Calculated properties

PBEsol run on Hg4CdSSe4 [No. 44] finished: shear modulus (Hill average) = 14.83 GPa, Young's modulus (Hill average) = 40.70 GPa, Poisson's ratio (Hill average) = 0.372, longitudinal speed of sound in a polycrystal = 3.125 km/s, transverse speed of sound in a polycrystal = 1.411 km/s, elastic Debye temperature = 155.7 K
PBEsol run on LaGaIn2O6 [No. 148] finished: shear modulus (Hill average) = 56.91 GPa, Young's modulus (Hill average) = 148.8 GPa, elastic constant C11 = 242.5 GPa, elastic constant C12 = 103.3 GPa, elastic constant C13 = 69.94 GPa
WC run on Ta4Mo3 [No. 166], on the lattice of V4Mo3 finished: computed band gap = 0.0 eV
r2SCAN run on Zr3In [Pmmm] (remark: without LO-TO splitting) finished: highest zone-center phonon = 185 cm⁻¹
rSCAN run on ZrMo2N [No. 129] (remark: doubtful: it includes the strain energy of another functional's geometry) finished: formation energy = -1.0 eV per atom
PBEsol run on HfPt5 [Cmmm] finished: density of states within about 0.2 eV of the Fermi level = 0.731 states/eV per atom, shear modulus (Hill average) = 96.75 GPa, Young's modulus (Hill average) = 258.3 GPa, Poisson's ratio (Hill average) = 0.335, longitudinal speed of sound in a polycrystal = 4.361 km/s, transverse speed of sound in a polycrystal = 2.174 km/s
r2SCAN run on Co3Si [No. 221], +1.5% biaxial strain in the (111) plane (remark: doubtful: the run may have ended in a false, metastable or unconverged electronic or spin state) finished: lattice constant a = 3.511 Å, density = 7.874 g/cm³, mean distance to the nearest neighbour = 2.441 Å, shortest distance from Co to its first shell of neighbours = 2.441 Å, strain normal to the (111) plane = -3.596 %
PBEsol run on Hf2TiRh3 [No. 123] finished: computed band gap = 0.0 eV
r2SCAN run on MnNi2 [No. 12] (remark: not the ground state) finished: formation energy = -0.2 eV per atom
HSE06+D3(BJ) run on ordered HfSe1.5Te0.5 [No. 8] (remark: doubtful: it includes the strain energy of another functional's geometry) finished: formation energy = -1.4 eV per atom
r2SCAN run on Ba2Cu3O5 [No. 65] finished: bulk modulus = 104 GPa
HSE06 run on VPt5 [Cmmm] finished: magnetic moment = 0.2 μB per atom
AFQMC run on CsBrCl2 [No. 166] finished: cohesive energy = 2.478 eV/atom
HSE06 run on MoCr7 [No. 139], +2% biaxial strain in the (001) plane, other dimensions held finished: computed band gap = 0.0 eV
PBEsol run on La2NiCu [No. 38], on the lattice of La2PdCu (remark: without LO-TO splitting) finished: highest zone-center phonon = 134 cm⁻¹
HSE06 run on SnGeSi6 [Amm2] finished: computed smallest direct gap = 0.998 eV
LDA run on CdHg2Mn2O5 [No. 160] finished: density of states within about 0.2 eV of the Fermi level = 0.228 states/eV per atom, spin polarisation near the Fermi level = 59.45 %, largest spin moment on one atom = 3.845 μB
vdW-DF2 run on V2Ir3Sn [No. 123] finished: formation energy = -0.2 eV per atom
r2SCAN run on FeGe [No. 221] finished: density of states within about 0.4 eV of the Fermi level = 0.411 states/eV per atom, highest zone-centre vibration of the computed cell = 299.7 cm⁻¹
HSE06 run on Ca2Co3Cu [No. 166] finished: volume = 18 Å³ per atom
PET-OMat-S (machine-learned potential) run on Sc3Pd2Zn [P4/mmm] finished: volume = 18 Å³ per atom
PBEsol run on CsBeCl3 [No. 12] finished: formation energy = -1.8 eV per atom
PBEsol run on Mg3Al2Se6 [No. 146] finished: volume = 26 Å³ per atom
r2SCAN+D3(BJ) run on RuO2 [P42/mnm] finished: density of states within about 0.4 eV of the Fermi level = 0.595 states/eV per atom